Computed values

Ca-doped polar orthorhombic HfO2 (Pca2₁) with Ca on 3.12% of cation sites and charge-compensating vacancies on 1.56% of O sites, (111) film at +1% biaxial strain, one quasi-random Hf31CaO63 cell, uniform polarization reversal through the tetragonal structure by r2SCAN+rVV10 (remark: this method missed its lab check; the tetragonal structure is no minimum here, so the path may pass by others; real films switch at far lower fields) => intrinsic coercive field from the path's steepest slope (forward) 14.5 MV/cm, intrinsic coercive field from the path's steepest slope (backward) 12.1 MV/cm
polar orthorhombic (Pca21) Hf0.5Zr0.5O2 with Y on 6.25% of the cation sites, compensating vacancies on 1.56% of the O sites and uncompensated vacancies on 3.12% of the O sites, stress-free, one quasi-random Hf15Zr15Y2O61 cell, uniform polarization reversal with oxygen crossing the cation planes, through Pbcm by r2SCAN+rVV10 (remark: this method missed its lab check; real films switch at far lower fields) => intrinsic coercive field from the path's steepest slope (forward) 15.3 MV/cm, intrinsic coercive field from the path's steepest slope (backward) 14.2 MV/cm
orthorhombic Pca2_1 ZrO2 with Y and Sc on 3.12% and 3.12% of the cation sites and compensating V_O on 1.56% of the O sites, stress-free, one quasi-random Zr30YScO63 cell, uniform polarization reversal through the tetragonal structure by LDA (remark: the same calculation in r2SCAN+rVV10 missed its lab check; real films switch at far lower fields) => intrinsic coercive field from the path's steepest slope (forward) 8.9 MV/cm, intrinsic coercive field from the path's steepest slope (backward) 8.5 MV/cm
nitrogen-doped polar orthorhombic ZrO2 (space group Pca2_1), N on 3.12% of anion sites, compensating V_O on 1.56% of O sites, stress-free, Zr32O61N2 cell, uniform polarization reversal with the polar and spacer layers swapping roles by LDA (remark: the same calculation in r2SCAN+rVV10 missed its lab check; real films switch at far lower fields) => intrinsic coercive field from the path's steepest slope (forward) 11.4 MV/cm, intrinsic coercive field from the path's steepest slope (backward) 6.9 MV/cm
polar orthorhombic (Pca21) HfO2, (001) film at 0% biaxial strain, uniform polarization reversal through the tetragonal structure by r²SCAN (remark: the same calculation in r2SCAN+rVV10 missed its lab check; real films switch at far lower fields) => intrinsic coercive field from the path's steepest slope (forward) 18.8 MV/cm, intrinsic coercive field from the path's steepest slope (backward) 18.7 MV/cm
Hf0.5Zr0.5O2 (polar orthorhombic, No. 29) doped with Y and Ta on 3.12% and 3.12% of the cation sites respectively, stress-free, one quasi-random Hf15Zr15YTaO64 cell, uniform polarization reversal through the tetragonal structure by LDA (remark: the same calculation in r2SCAN+rVV10 missed its lab check; real films switch at far lower fields) => intrinsic coercive field from the path's steepest slope (forward) 13.9 MV/cm, intrinsic coercive field from the path's steepest slope (backward) 13.9 MV/cm
Al-doped polar orthorhombic ZrO2 (Pca2₁) with Al on 6.25% of cation sites and charge-compensating vacancies on 1.56% of O sites, (001) film at +1% biaxial strain, one quasi-random Zr30Al2O63 cell, uniform polarization reversal with oxygen crossing the cation planes, through Pbcm by LDA (remark: the same calculation in r2SCAN+rVV10 missed its lab check; real films switch at far lower fields) => intrinsic coercive field from the path's steepest slope (forward) 17.1 MV/cm, intrinsic coercive field from the path's steepest slope (backward) 13.6 MV/cm
Bi-doped polar orthorhombic Hf0.5Zr0.5O2 (Pca2₁) with Bi on 12.5% of cation sites and charge-compensating vacancies on 3.12% of O sites, stress-free, one quasi-random Hf14Zr14Bi4O62 cell, uniform polarization reversal with the polar and spacer layers swapping roles by r2SCAN+rVV10 (remark: this method missed its lab check; real films switch at far lower fields) => intrinsic coercive field from the path's steepest slope (forward) 11.1 MV/cm, intrinsic coercive field from the path's steepest slope (backward) 2.5 MV/cm
polar orthorhombic (Pca21) HfO2 with Sc on 3.12% of the cation sites and F on 1.56% of the anion sites, stress-free, one quasi-random Hf31ScO63F cell, uniform polarization reversal through the tetragonal structure by r2SCAN+rVV10 (remark: this method missed its lab check; real films switch at far lower fields) => intrinsic coercive field from the path's steepest slope (forward) 19.9 MV/cm, intrinsic coercive field from the path's steepest slope (backward) 19.0 MV/cm
polar orthorhombic (Pca21) ZrO2 with Ba on 3.12% of the cation sites and compensating vacancies on 1.56% of the O sites, (111) film at +3% biaxial strain, one quasi-random Zr31BaO63 cell, uniform polarization reversal with oxygen crossing the cation planes, through Pbcm by GGA-PBEsol (remark: the same calculation in r2SCAN+rVV10 missed its lab check; real films switch at far lower fields) => intrinsic coercive field from the path's steepest slope (forward) 15.7 MV/cm, intrinsic coercive field from the path's steepest slope (backward) 13.9 MV/cm
Ca-doped polar orthorhombic Hf0.5Zr0.5O2 (Pca2₁) with Ca on 3.12% of cation sites and charge-compensating vacancies on 1.56% of O sites, (001) film at +3% biaxial strain, one quasi-random Zr16Hf15CaO63 cell, uniform polarization reversal with oxygen crossing the cation planes, through Pbcm by r2SCAN+rVV10 (remark: this method missed its lab check; real films switch at far lower fields) => intrinsic coercive field from the path's steepest slope (forward) 15.7 MV/cm, intrinsic coercive field from the path's steepest slope (backward) 15.6 MV/cm
polar Pca2₁ phase of HfO2 with 6.25 cat.% Ti, (001) film at -1% biaxial strain, one quasi-random Hf30Ti2O64 cell, uniform polarization reversal with oxygen crossing the cation planes, through Pbcm by GGA-PBEsol (remark: the same calculation in r2SCAN+rVV10 missed its lab check; real films switch at far lower fields) => intrinsic coercive field from the path's steepest slope (forward) 18.5 MV/cm, intrinsic coercive field from the path's steepest slope (backward) 18.5 MV/cm
HfO2 (polar orthorhombic, No. 29) doped with Y and Nb on 6.25% and 6.25% of the cation sites respectively, stress-free, one quasi-random Hf28Y2Nb2O64 cell, uniform polarization reversal with the polar and spacer layers swapping roles by LDA (remark: the same calculation in r2SCAN+rVV10 missed its lab check; another path to the same state is lower; real films switch at far lower fields) => intrinsic coercive field from the path's steepest slope (forward) 18.9 MV/cm, intrinsic coercive field from the path's steepest slope (backward) 19.2 MV/cm
w-GaN:La with La at 8.33% of cation sites, (0001) film at -1% biaxial strain, one quasi-random Ga44La4N48 cell, uniform polarization reversal through the layered hexagonal structure by r²SCAN (remark: the same calculation in r2SCAN+rVV10 missed its lab check; real films switch at far lower fields) => intrinsic coercive field from the path's steepest slope (forward) 46.7 MV/cm, intrinsic coercive field from the path's steepest slope (backward) 48.3 MV/cm
polar orthorhombic ZrO2 containing Si on 6.25% of cation sites and uncompensated V_O on 3.12% of O sites, stress-free, one quasi-random Zr30Si2O62 cell, uniform polarization reversal with oxygen crossing the cation planes, through Pbcm by LDA (remark: the same calculation in r2SCAN+rVV10 missed its lab check; real films switch at far lower fields) => intrinsic coercive field from the path's steepest slope (forward) 17.4 MV/cm, intrinsic coercive field from the path's steepest slope (backward) 23.3 MV/cm
polar orthorhombic (Pca21) Hf0.5Zr0.5O2 with Si on 6.25% of the cation sites, (111) film at 0% biaxial strain, one quasi-random Hf15Zr15Si2O64 cell, uniform polarization reversal with the polar and spacer layers swapping roles by r²SCAN (remark: the same calculation in r2SCAN+rVV10 missed its lab check; another path to the same state is lower; real films switch at far lower fields) => intrinsic coercive field from the path's steepest slope (forward) 9.3 MV/cm, intrinsic coercive field from the path's steepest slope (backward) 10.0 MV/cm